amorphous In-Ga-Zn oxide (In:Ga:Zn = 5:1:3), metal atom (of those within 4 Å) whose 1s level changes most at an O vacancy (charge +2) by LAK ΔSCF on r2SCAN geometries (remark: not checked against measurements; a learned potential made the glass; some sites aren't minima in HSE06; some sites include a lasting rearrangement of the glass) => 1σ spread of the In 3d core-level binding-energy shift over 13 sites where that atom is In 0.30 eV